Computed values

- wurtzite AlN with Zn on 12.5% of the cation sites and Zr on 12.5% of the cation sites, stress-free, one quasi-random Al36Zn6Zr6N48 cell: LDA (remark: the same calculation in r2SCAN+rVV10 missed its lab check) basal-plane high-frequency permittivity ε<sub>∞</sub>,11, 3 ∥ c 5.35, ε<sub>∞</sub> parallel to c 5.65
- wurtzite ZnO with Mg on 16.7% of the cation sites, (0001) film at +3% biaxial strain, one quasi-random Zn40Mg8O48 cell: r²SCAN+rVV10 (remark: this method missed its lab check) basal-plane high-frequency permittivity ε<sub>∞</sub>,11, 3 ∥ c 4.03, ε<sub>∞</sub> parallel to c 4.04
- wurtzite AlN alloyed with Y at 16.7% of the cation sites, (0001) film, in-plane biaxial strain -1%, a single quasi-random Al<sub>40</sub>Y<sub>8</sub>N<sub>48</sub> configuration: r²SCAN+rVV10 (remark: this method missed its lab check) basal-plane high-frequency permittivity ε<sub>∞</sub>,11, 3 ∥ c 4.71, ε<sub>∞</sub> parallel to c 4.86
- wurtzite Al<sub>0.67</sub>Sc<sub>0.33</sub>N alloyed with Y at 16.7% of the cation sites, (0001) film, in-plane biaxial strain +1%, a single quasi-random Al<sub>24</sub>Sc<sub>16</sub>Y<sub>8</sub>N<sub>48</sub> configuration: LDA (remark: the same calculation in r2SCAN+rVV10 missed its lab check) basal-plane high-frequency permittivity ε<sub>∞</sub>,11, 3 ∥ c 5.94, ε<sub>∞</sub> parallel to c 6.27
- wurtzite Al<sub>0.75</sub>Sc<sub>0.25</sub>N alloyed with Y at 16.7% of the cation sites, (0001) film, in-plane biaxial strain -2%, a single quasi-random Al<sub>28</sub>Sc<sub>12</sub>Y<sub>8</sub>N<sub>48</sub> configuration: r2SCAN (remark: the same calculation in r2SCAN+rVV10 missed its lab check) basal-plane high-frequency permittivity ε<sub>∞</sub>,11, 3 ∥ c 5.21, ε<sub>∞</sub> parallel to c 5.37
- wurtzite GaN doped with O (12.5% of anion sites), charge-compensated by cation vacancies (4.17% of cation sites), Ga<sub>46</sub>N<sub>42</sub>O<sub>6</sub> cell at its equilibrium lattice parameters: HSE06 (remark: the same calculation in r2SCAN+rVV10 missed its lab check) basal-plane high-frequency permittivity ε<sub>∞</sub>,11, 3 ∥ c 4.80, ε<sub>∞</sub> parallel to c 4.94
- Zn<sub>0.67</sub>Mg<sub>0.33</sub>O (wurtzite), In content 8.33% of cation sites, compensating cation vacancies 4.17% of cation sites, no applied stress, one SQS realization with cell contents Zn<sub>26</sub>Mg<sub>16</sub>In<sub>4</sub>O<sub>48</sub>: LDA (remark: the same calculation in r2SCAN+rVV10 missed its lab check) basal-plane high-frequency permittivity ε<sub>∞</sub>,11, 3 ∥ c 4.06, ε<sub>∞</sub> parallel to c 4.17
- wurtzite Al<sub>0.67</sub>Sc<sub>0.33</sub>N co-doped with Ti on 8.33% of cation sites and C on 8.33% of anion sites, no applied stress, one SQS realization with cell contents Al<sub>28</sub>Sc<sub>16</sub>Ti<sub>4</sub>C<sub>4</sub>N<sub>44</sub>: PBEsol (remark: the same calculation in r2SCAN+rVV10 missed its lab check) basal-plane high-frequency permittivity ε<sub>∞</sub>,11, 3 ∥ c 6.10, ε<sub>∞</sub> parallel to c 6.58
- Ca and Ti co-doped wurtzite AlN (8.33% and 8.33% of cation sites, respectively), (0001) film, in-plane biaxial strain +2%, a single quasi-random Al<sub>40</sub>Ca<sub>4</sub>Ti<sub>4</sub>N<sub>48</sub> configuration: LDA (remark: the same calculation in r2SCAN+rVV10 missed its lab check) basal-plane high-frequency permittivity ε<sub>∞</sub>,11, 3 ∥ c 5.13, ε<sub>∞</sub> parallel to c 5.45
- Zn and Ta co-doped wurtzite AlN (16.7% and 8.33% of cation sites, respectively), no applied stress, one SQS realization with cell contents Al<sub>36</sub>Zn<sub>8</sub>Ta<sub>4</sub>N<sub>48</sub>: r²SCAN+rVV10 (remark: this method missed its lab check) basal-plane high-frequency permittivity ε<sub>∞</sub>,11, 3 ∥ c 4.83, ε<sub>∞</sub> parallel to c 5.11
- wurtzite Al<sub>0.75</sub>Sc<sub>0.25</sub>N alloyed with B at 12.5% of the cation sites, no applied stress, one SQS realization with cell contents Al<sub>30</sub>Sc<sub>12</sub>B<sub>6</sub>N<sub>48</sub>: r²SCAN+rVV10 (remark: this method missed its lab check) basal-plane high-frequency permittivity ε<sub>∞</sub>,11, 3 ∥ c 5.01, ε<sub>∞</sub> parallel to c 5.20
- wurtzite GaN alloyed with In at 33.3% of the cation sites, (0001) film, in-plane biaxial strain +2%, a single quasi-random Ga<sub>32</sub>In<sub>16</sub>N<sub>48</sub> configuration: LDA (remark: the same calculation in r2SCAN+rVV10 missed its lab check) basal-plane high-frequency permittivity ε<sub>∞</sub>,11, 3 ∥ c 6.80, ε<sub>∞</sub> parallel to c 6.89
- Mg and Ti co-doped wurtzite AlN (4.17% and 4.17% of cation sites, respectively), no applied stress, one SQS realization with cell contents Al<sub>44</sub>Mg<sub>2</sub>Ti<sub>2</sub>N<sub>48</sub>: PBEsol (remark: the same calculation in r2SCAN+rVV10 missed its lab check) basal-plane high-frequency permittivity ε<sub>∞</sub>,11, 3 ∥ c 4.74, ε<sub>∞</sub> parallel to c 5.02
- wurtzite GaN with Mg on 18.8% of the cation sites and compensating vacancies on 6.25% of the N sites, no applied stress, one SQS realization with cell contents Ga<sub>39</sub>Mg<sub>9</sub>N<sub>45</sub>: LDA (remark: the same calculation in r2SCAN+rVV10 missed its lab check) basal-plane high-frequency permittivity ε<sub>∞</sub>,11, 3 ∥ c 6.30, ε<sub>∞</sub> parallel to c 6.41
- wurtzite Al<sub>0.75</sub>Sc<sub>0.25</sub>N alloyed with Ga at 16.7% of the cation sites, (0001) film, in-plane biaxial strain -2%, a single quasi-random Al<sub>28</sub>Sc<sub>12</sub>Ga<sub>8</sub>N<sub>48</sub> configuration: r²SCAN+rVV10 (remark: this method missed its lab check) basal-plane high-frequency permittivity ε<sub>∞</sub>,11, 3 ∥ c 4.94, ε<sub>∞</sub> parallel to c 5.16
- AlN (wurtzite), Zr content 6.25% of cation sites, compensating cation vacancies 2.08% of cation sites, (0001) film, in-plane biaxial strain -2%, a single quasi-random Al<sub>44</sub>Zr<sub>3</sub>N<sub>48</sub> configuration: r2SCAN (remark: the same calculation in r2SCAN+rVV10 missed its lab check) basal-plane high-frequency permittivity ε<sub>∞</sub>,11, 3 ∥ c 4.40, ε<sub>∞</sub> parallel to c 4.65
- wurtzite GaN with Ca on 8.33% of the cation sites and Hf on 8.33% of the cation sites, (0001) film at +2% biaxial strain, one quasi-random Ga40Ca4Hf4N48 cell: LDA (remark: the same calculation in r2SCAN+rVV10 missed its lab check) basal-plane high-frequency permittivity ε<sub>∞</sub>,11, 3 ∥ c 6.15, ε<sub>∞</sub> parallel to c 6.26
- wurtzite ZnO with Be on 50% of the cation sites, stress-free, one quasi-random Zn24Be24O48 cell: PBEsol (remark: the same calculation in r2SCAN+rVV10 missed its lab check) basal-plane high-frequency permittivity ε<sub>∞</sub>,11, 3 ∥ c 3.85, ε<sub>∞</sub> parallel to c 3.94
- wurtzite AlN with Ca on 25% of the cation sites and Hf on 25% of the cation sites, stress-free, one quasi-random Al24Ca12Hf12N48 cell: PBEsol (remark: the same calculation in r2SCAN+rVV10 missed its lab check) basal-plane high-frequency permittivity ε<sub>∞</sub>,11, 3 ∥ c 5.68, ε<sub>∞</sub> parallel to c 5.96
- wurtzite GaN with Y on 16.7% of the cation sites, (0001) film at -1% biaxial strain, one quasi-random Ga40Y8N48 cell: r2SCAN (remark: the same calculation in r2SCAN+rVV10 missed its lab check) basal-plane high-frequency permittivity ε<sub>∞</sub>,11, 3 ∥ c 5.69, ε<sub>∞</sub> parallel to c 5.84
- wurtzite AlN alloyed with In at 33.3% of the cation sites, (0001) film, in-plane biaxial strain -3%, a single quasi-random Al<sub>32</sub>In<sub>16</sub>N<sub>48</sub> configuration: LDA (remark: the same calculation in r2SCAN+rVV10 missed its lab check) basal-plane high-frequency permittivity ε<sub>∞</sub>,11, 3 ∥ c 5.23, ε<sub>∞</sub> parallel to c 5.61
- wurtzite GaN alloyed with In at 16.7% of the cation sites, (0001) film, in-plane biaxial strain -1%, a single quasi-random Ga<sub>40</sub>In<sub>8</sub>N<sub>48</sub> configuration: r2SCAN (remark: the same calculation in r2SCAN+rVV10 missed its lab check) basal-plane high-frequency permittivity ε<sub>∞</sub>,11, 3 ∥ c 5.63, ε<sub>∞</sub> parallel to c 5.89
- wurtzite GaN with Sc on 16.7% of the cation sites, (0001) film at -1% biaxial strain, one quasi-random Ga40Sc8N48 cell: r²SCAN+rVV10 (remark: this method missed its lab check) basal-plane high-frequency permittivity ε<sub>∞</sub>,11, 3 ∥ c 5.54, ε<sub>∞</sub> parallel to c 5.74
- wurtzite AlN alloyed with Sc at 33.3% of the cation sites, (0001) film, in-plane biaxial strain +1%, a single quasi-random Al<sub>32</sub>Sc<sub>16</sub>N<sub>48</sub> configuration: r²SCAN+rVV10 (remark: this method missed its lab check) basal-plane high-frequency permittivity ε<sub>∞</sub>,11, 3 ∥ c 4.99, ε<sub>∞</sub> parallel to c 5.25